formula; space group; functional; TD-DFT optical penetration depth δp at λ = 30.4 nm [nm]; TD-DFT optical penetration depth δp at λ = 58.4 nm [nm]; 30.4 nm reflectivity calculated with time-dependent DFT [%]; 58.4 nm reflectivity calculated with time-dependent DFT [%]
trigonal In6Si2O7; No. 147; r2SCAN; 20.7; 14.2; 0.36; 3.51
Co20Al3B6; Fm-3m; r2SCAN; 20.3; 7.1; 1.04; 20.5